DFT results

- NiCuZnAl (space group F-43m): PBEsol average volume per atom 12.0 A^3/atom
- chalcopyrite MgGeP₂: MS0 average volume per atom 22.0 A^3/atom
- CrSe₂ (space group Pa3̄, #205): HSE06 average volume per atom 19.1 A^3/atom
- HgGa₄Sb₄Te (space group R3m, #160): PBEsol average volume per atom 29.6 A^3/atom
- RbY₂InS₄ (space group P6̄m2, #187), +2% biaxial strain in the (11-20) plane: optB88-vdW average volume per atom 27.1 A^3/atom
- CuC2NH2I (space group P-1): BEEF-vdW average volume per atom 16.8 A^3/atom
- YGaO₂Se (space group P4mm, #99): HSE06 average volume per atom 16.3 A^3/atom
- Ga₃AlAsP₃ (space group Pmm2, #25): PBEsol average volume per atom 20.8 A^3/atom